First-principles data

## Zr2CO2 (P-3m1)
r²SCAN results
calculated minimum direct energy gap: 1.82 eV

## MgAl2SiC3 (Pnma)
r²SCAN results
calculated minimum direct energy gap: 2.36 eV

## GeH2TeO6 (P1)
HSE06 results
calculated minimum direct energy gap: 4.28 eV

## HgMo2Te4 (P-3m1)
HSE06+D3 results
calculated minimum direct energy gap: 1.26 eV
calculated band gap with SOC: 0.80 eV
density ρ: 8.96 g/cm^3
energy relative to competing phases: 28 meV per atom